aqueous hydrolysis of the germanium model compound Ge(GeH3)(OH)2-GeH3 at the Ge-Ge bond, 3 further explicit waters, in pure water, associative path | ωB97M-V/SMD//B3LYP-D4 (remark: this method missed its lab check; in ωB97M-V/SMD it lies below a neighboring minimum, so is no barrier from that side) | Gibbs energy of the first transition state relative to the separated reactants (Ge-O forms and H transfer, 25 °C) 100.5 kJ/mol | Gibbs energy of the third transition state relative to the separated reactants (2 H transfers, 25 °C) 129.6 kJ/mol
the aqueous cleavage of the Sc-O bond of Sc(OH)F(H2O)-OSc(OH)2(H2O) (a cluster model of Sc2O3) by HCl, 3 further explicit waters, etchant at 1 mol/L, its parts already together, a path on which the metal first binds the new group | ωB97M-V/SMD//B3LYP-D4 (remark: this method missed its lab check; the vibrations don't confirm a saddle; includes the metal's uptake of water; the metal may hold too few waters; forms with a further bridge, which can be much lower, were left out) | Gibbs energy of the first transition state relative to the separated reactants (Sc-Cl forms, 25 °C) -85.4 kJ/mol
bond-breaking attack by water, assisted by H2NCH2CH2NH2, on the Si–C bond of the low-k SiOCH model cluster SiF3–CH3 in the aqueous phase, 3 further explicit waters, etchant at 1 mol/L, associative path | PBE0-D3(BJ)/SMD//B3LYP-D4 (remark: this method missed its lab check; in ωB97M-V/SMD it lies below a neighboring minimum, so is no barrier from that side) | Gibbs energy of the first transition state relative to the separated reactants (Si-O forms and H transfer, 25 °C) 34.8 kJ/mol
water attack on cluster-modeled SiGe (SiH(GeH3)F-GeH3) with Si-Ge bond rupture in aqueous solution, 3 further explicit waters, in pure water, associative path | ωB97M-V/C-PCM//B3LYP-D4 (remark: this method missed its lab check; in ωB97M-V/SMD it lies below a neighboring minimum, so is no barrier from that side) | Gibbs energy of the first transition state relative to the separated reactants (Si-O forms and 2 H transfers, 25 °C) 72.8 kJ/mol | Gibbs energy of the third transition state relative to the separated reactants (H transfer, 25 °C) 63.6 kJ/mol